Computed values

According to r²SCAN+rVV10, the reaction Al-O + NH3 → Al-NH2 + H-O of one molecule with one Al-O bond in amorphous LaAlO3 network (at one 1.81 Å bond picked as typical, with the attacked Al bonded to 4 O, and the leaving O to 2 Al and 2 La at angles of 94°, 97° and 158° to the bond, with the molecule beside it, before it reacts) (remark: a learned potential made the glass; other bonds change too) has a distance from the attacked Al to the leaving O of 1.80 Å, a distance from the attacked Al to the molecule's N of 3.10 Å, a distance from the molecule's N to the transferred H of 1.02 Å and a distance from the leaving O to the transferred H of 1.66 Å.
According to r²SCAN+rVV10, the reaction Al-O + HBr → Al-Br + H-O of one molecule with one Al-O bond in amorphous Al2SiO5 network (at one 2.09 Å bond picked for a low transition state, with the attacked Al bonded to 5 O, and the leaving O to 1 Si and 2 Al at angles of 92° and 132° to the bond, with the molecule beside it, before it reacts) (remark: a learned potential made the glass) has a distance from the attacked Al to the leaving O of 2.11 Å, a distance from the attacked Al to the molecule's Br of 3.55 Å, a distance from the molecule's Br to the transferred H of 1.49 Å and a distance from the leaving O to the transferred H of 4.78 Å.